DFT results

| compound | symmetry | theory | crystallographic density Dx [g/cm^3] | energy relative to competing phases [meV atom⁻¹] | atomisation energy per atom [eV per atom] | D(EF) [per eV per atom] |
|---|---|---|---|---|---|---|
| NbScGe | P4/nmm | DFT (r2SCAN) | 6.12 | -28 | 5.50 | 0.45 |